## Bi-doped Si$_{3}$Ge (P-4m2, 0.694% of Si sites substituted, 2.5×10²⁰ cm⁻³), ordered alloy, periodic array of neutral dopants, site beside 2 Si and 2 Ge, at the undoped r2SCAN lattice, site symmetry mm2, no spin-orbit coupling
DFT-r2SCAN results
remark: the same calculation in HSE06 missed its lab check; another form is close in energy, and other methods may prefer it
calculated energy gap change due to doping, between the band edges of host character: -0.009 eV

## L12 ScGa$_{3}$, r2SCAN structure
HSE06 + Boltzmann transport with a constant mean free path results
remark: the same calculation in r2SCAN missed its lab check
weak-field ordinary Hall coefficient at 295 K: -1.92 ×10⁻¹⁰ m³/C

## reaction Rh(MeCp)(chd)* + O* → Rh(MeCp)* + cyclo[CH(O)CHCH2CH2CHCH]* on Rh(211), chd: 1,3-cyclohexadiene
harmonic transition-state theory on RPBE//rev-vdW-DF2 results
remark: the barrier may be too low, as DFT didn't follow the whole path; DFT didn't follow the whole path
lg(k$_{rev}$/s⁻¹) at 300 °C, site-normalised, unit coverages: -8.9

## V_O in a-In-Ga-Zn-O (In:Ga:Zn = 3:1:1), 168-atom sample no. 2
HSE06 (relaxed in HSE06) + transition-state theory with r2SCAN prefactors results
remark: a learned potential made the glass; not checked against measurements
log10 of the defect diffusion coefficient in cm²/s for charge state +2 at 100 °C: -22.9
log10 of the defect diffusion coefficient in cm²/s for charge state +2 at 200 °C: -18.4
log10 of the defect diffusion coefficient in cm²/s for charge state +2 at 300 °C: -15.5
log10 of the defect diffusion coefficient in cm²/s for charge state +2 at 400 °C: -13.5

## (110) twin boundary of monoclinic ZrO$_{2}$
DFT-PBEsol results
remark: from thin grains and few k-points, so it can be tenths of an eV off; the two grains' band edges are offset, which narrows the gap; a lower structure may exist
E$_{HO}$ − E$_{VBM}$(bulk): 0.01 eV
lowest unoccupied level relative to the bulk conduction band minimum: 0.27 eV

## diamond cubic Si (Fd-3m), interstitial C next to interstitial H, charge 0, spin 1/2, about C1 symmetry, nucleus: Si with 1 C at 1.84 Å and 2 Si at 2.28 Å, with the most spin
r2SCAN on HSE06 geometries results
Voronoi spin population of the atom: 0.416 electrons

## INT2 on the aqueous-phase pathway for Si–N bond breaking by H$_{3}$PO$_{4}$ in the Si(NHSiH$_{3}$)F$_{2}$-NHSiH$_{3}$ cluster model of silicon nitride, 3 further explicit waters, etchant at 1 mol/L, associative path; at this point: adduct
B3LYP-D4/C-PCM results
length of the Si–N bond to the leaving group: 1.971 Å
new-bond length d(Si–O): 1.675 Å
angle between the newly formed bond and the leaving-group bond: 88 degrees

## MoSi$_{2}$ (I4/mmm, tetragonal), [100](011) slip, between atomic planes 0.98 Å apart, under 2% compressive biaxial strain in the plane
LDA on r2SCAN geometries results
remark: not checked against measurements
unstable stacking fault energy γ$_{usf}$ with relaxation only normal to the slip plane: 2236 mJ/m²

## self-localized holes in the peroxide configuration (q = +2) in an amorphous Ga-Zn-O network with 5 Ga to every 1 Zn, on atoms within a few Å of an O site at the top of the valence band, originally bonded to Ga at 1.83 Å, Ga at 1.84 Å, Zn at 2.01 Å
DD-PBE0 results
remark: a learned potential made the glass; not checked against measurements, and a related check on crystals missed; one site in one model
(+2/0) CTL below the CBM: 3.24 eV
(+2/0) CTL above the VBM: 1.71 eV

## amorphous HfO2 with 6.7 OH per nm², HfCl4 adsorbed on a full inhibitor layer of trimethoxy(propyl)silane (bound by Si(nPr)(OMe)3 + H* → SiC5H13O2* + CH4O; 2.5 per nm²), 1.19 nm² cell
transition-state theory on r2SCAN+rVV10 results
remark: not checked against measurements; it binds more strongly between the inhibitors; one patch of a glass that a learned potential made; rates may be too high at low temperature; with estimated vibrations
Arrhenius activation energy of molecular desorption at 250 °C: 1.08 eV
log10 of the desorption prefactor of the molecularly adsorbed species in s⁻¹ at 250 °C: 18.2
log10(k$_{des}$/s⁻¹) for molecular desorption at 150 °C: 5.4
log10(k$_{des}$/s⁻¹) for molecular desorption at 250 °C: 7.8
log10(k$_{des}$/s⁻¹) for molecular desorption at 350 °C: 9.5

## alpha-Al$_{2}$O$_{3}$, substitutional beryllium impurity at the aluminum site (BeAl), charge -1, Be relaxed off the site, no free-carrier scattering, 1e20 defects/cm³, averaged over directions
HSE06 (partly with r2SCAN force constants) + T-matrix and Boltzmann transport results
remark: the same calculation in r2SCAN missed its lab check on dopants that give free carriers
lattice thermal conductivity at room temperature with defect scattering from the mass difference only: 36.4 W/m-K

## the reaction Ir(CH2CCH2)* → Ir* + CH2CCH2* on Ir(111)
harmonic transition-state theory on optB88-vdW//rev-vdW-DF2 results
remark: the same calculation in rev-vdW-DF2 missed its lab check on barriers
log10 k$_{fwd}$ (s⁻¹) at 200 °C: 6.7
log10 k$_{fwd}$ (s⁻¹) at 300 °C: 7.8
log10 k$_{fwd}$ (s⁻¹) at 400 °C: 8.5
lg(k$_{rev}$/s⁻¹) at 300 °C, site-normalised, unit coverages: 9.3

## amorphous oxide with a metal composition of In:Ga:Zn = 3:1:2, O atom (neighbours Ga at 1.87 Å (which has 4 O), Zn at 1.98 Å (4 O), Zn at 1.99 Å (4 O), In at 2.54 Å (4 O); 3.35 Å from the defect) at an O vacancy (charge 0; the missing O was bonded to 2 In and 1 Ga; nearest metals Ga at 1.5 Å, In at 1.8 Å, In at 2.5 Å, Ga at 3.4 Å and Zn at 3.5 Å)
DFT-r2SCAN results
remark: such values missed their lab check; a learned potential made the glass; the sign means little, as η is near 1
¹⁷O quadrupolar coupling constant C_Q: -2.55 MHz
EFG asymmetry parameter η: 0.98

## β-Si$_{3}$N$_{4}$(0001) (NH$_{2}$: 6.0 nm⁻², NH: 6.0 nm⁻²), etch step (*N)ZrF3 + HF(g) → *NH + ZrF4(g) (HF breaking the last Zr-N back bond; once the site has reacted with 2 HF; Zr in place of the reacting Si atom; the site also has a dative bond to *NH2), 1.50 nm² cell
HSE06-D3(BJ)//r2SCAN+rVV10 results
remark: not checked against measurements; a lower adsorbed state, with the proton already passed, may exist
adsorption energy E$_{ads}$ before reaction (negative = exothermic): -0.66 eV

## non-crystalline SiO$_{2}$ with 4.1 surface OH groups per square nanometer, reaction O-H* + Mo(cht)(CO)3 → O-Mo(CO)3(cht·H)* (Mo(cht)(CO)3 = tricarbonyl(cycloheptatriene)molybdenum) at a full inhibitor layer of (dimethylamino)trimethylsilane (bound by SiMe3(NMe2) + H* → SiC3H9* + C2H7N; 2.8 per nm²), less one molecule per cell,, 1.45 nm² cell, gas at 10 Pa
transition-state theory on r2SCAN+rVV10 results
remark: not checked against measurements; from a constrained structure, not a true saddle; one patch of a glass that a learned potential made; the product can fall back, so it assumes a further step that takes 1 s; the slab has a lower form; with estimated vibrations
log₁₀ of the net reaction rate per surface site (s⁻¹) at 150 °C, side reactions ignored: -12.1
log₁₀ of the net reaction rate per surface site (s⁻¹) at 250 °C, side reactions ignored: -12.5
log₁₀ of the net reaction rate per surface site (s⁻¹) at 350 °C, side reactions ignored: -12.7

## gas-phase reaction Bi(OMe)3 + NH3 → Bi(NH2)(OMe)2 + MeOH
transition-state theory on CCSD(T)//PBE0-D3(BJ) results
remark: not checked against measurements; the barrier from the reactants' complex may be much higher
common logarithm of the pseudo-unimolecular rate constant in s⁻¹ at 200 °C with the co-reactant at 100 Pa: -1.9
common logarithm of the pseudo-unimolecular rate constant in s⁻¹ at 300 °C with the co-reactant at 100 Pa: -1.2
common logarithm of the pseudo-unimolecular rate constant in s⁻¹ at 400 °C with the co-reactant at 100 Pa: -0.6